{"formula": "wurtzite CoO(0001) with 5.7 bridging OH per nm² (a model of cobalt's native oxide)", "case": "reaction O-H* + MoO2Cl2 → O-MoO2Cl* + HCl at a full inhibitor layer of aniline (bound by aniline + OH* → C6H6N* + H2O; 3.6 per nm²), 1.40 nm² cell", "xc": "HSE06-D3(BJ)//r²SCAN+rVV10", "remark": "not checked against measurements", "transition-state energy relative to the separated reactants [eV]": -1.17, "activation barrier relative to the adsorbed state [eV]": 0.76, "ΔETS = ETS(with inhibitor) − ETS(without inhibitor), best site on each surface [eV]": 0.35, "energy change of reaction from isolated reactants to adsorbed products [eV]": -1.69, "E(separated products) − E(separated reactants) [eV]": -1.23}
{"formula": "pristine Mo(110) compared to a-InGaZnO₄ with a surface OH density of 6.9 per nm²", "case": "initial uptake of bis(ethylbenzene)molybdenum with no inhibitor, precursor partial pressure 10 Pa", "xc": "transition-state theory on optB88-vdW//r²SCAN+rVV10 (no better than guessing on published processes)", "remark": "r2SCAN+rVV10 missed its lab check on sticking probabilities; first steps on ideal surfaces, not a film's selectivity; one patch of a glass that a learned potential made; the limits are for a further step that takes 1 s or no time; the slab has a lower form; this approach missed its lab check on selectivity; uptake on InGaZnO4 may be too low; uptake on Mo(110) may be too high", "lower limit of log10 of the uptake-rate ratio Mo(110)/InGaZnO₄ at 150 °C": 0.0, "lower limit of log10 of the uptake-rate ratio Mo(110)/InGaZnO₄ at 250 °C": 0.0, "upper limit of log10 of the uptake rate on Mo(110) over that on InGaZnO₄ at 150 °C": 4.4, "upper limit of log10 of the uptake rate on Mo(110) over that on InGaZnO₄ at 250 °C": 4.5}
{"formula": "amorphous Al₂O₃ with 7.2 OH per 100 Å² of surface", "case": "reaction MoCl5 → MoCl4* + Cl* at a full inhibitor layer of FC6H4NH2 (bound by FC6H4NH2 + OH* → C6H5NF* + H2O; 3.6 per nm²), 1.11 nm² surface unit cell, gas-phase pressure of 10 Pa", "xc": "transition-state theory on optB88-vdW//r²SCAN+rVV10", "remark": "not checked against measurements; an unconfirmed saddle; one patch of a glass that a learned potential made; the adsorbed precursor is ionized, so this holds only at about one per cell; the product can fall back, so it assumes a further step that takes 1 s; the slab has a lower form; with estimated vibrations", "log10 of the site-normalised net rate (s⁻¹) at 250 °C, parallel reactions not considered": -15.5, "log10 of the site-normalised net rate (s⁻¹) at 400 °C, parallel reactions not considered": -15.1, "log10 of the site-normalised net rate (s⁻¹) at 550 °C, parallel reactions not considered": -14.8}
{"formula": "hydroxyl-covered wurtzite ZnO(0001) (bridging OH coverage 5.6 nm⁻²)", "case": "reaction MoCl5 → MoCl3* + Cl* + Cl* (in which further bonds part too), 1.08 nm² supercell", "xc": "r²SCAN+rVV10", "remark": "this method missed its lab check on barriers; a lower path may exist; includes a rearrangement of the surface; other bonds change too; the polar slab has an unscreened field", "activation barrier relative to the adsorbed state [eV]": 0.53}